{"compound": "V_O near the a-SiO2/1L-MoS2 interface", "system": "8.0 Å into the amorphous SiO2 from interface 1, total charge 0, reaction: Si-Si + H2 → Si-H + H-Si", "method": "HISS", "remark": "one path at one site in one model; may include a change elsewhere in the stack; not checked against measurements", "activation energy of the forward reaction [eV]": 2.24, "ETS − EFS [eV]": 3.46, "energy of reaction (final minus initial state) [eV]": -1.22}
{"compound": "Pca2_1 Hf0.5Zr0.5O2 (100) slab in vacuum (6 cation layers)", "system": "polar along c, Hf and Zr alternating plane by plane, 1×2 supercell, clean, 1 Mg replacing Hf and 1 missing O per 51 Å² cell, dopants placed in the surface cation layer of the face that had the lower vacuum level prior to doping", "method": "one-shot HSE06 on r2SCAN+rVV10 orbitals and geometries", "remark": "not checked against measurements", "Mg incorporation energy from rock salt MgO with monoclinic HfO2 formed [eV per Mg]": 0.126}
{"compound": "wurtzite aluminum nitride", "space_group": "P6_3mc", "system": "hafnium-on-aluminum substitution adjacent to a sulfur-on-nitrogen substitution (Hf_Al–S_N), lowest formation energy configuration for each q", "method": "DD-r2SCAN", "remark": "not checked against measurements", "lowest principal elastic dipole moment at charge 0 (positive sign: defect expands the lattice) [eV]": 27.0, "median of the three elastic dipole tensor eigenvalues for the defect with charge 0 (positive when the crystal tends to expand) [eV]": 30.5, "highest principal component of the elastic dipole tensor, P_max (charge state 0, positive for expansion of the host) [eV]": 30.5}
{"compound": "polar orthorhombic (Pca21) Hf0.5Zr0.5O2", "system": "clamped to the polar phase's (011) plane at -3% biaxial strain, in its own lowest orientation, one quasi-random Hf16Zr16O64 cell", "method": "PBEsol", "remark": "not checked against measurements", "relative energy with respect to the ferroelectric Pca2_1 film [meV per formula unit]": 0.0}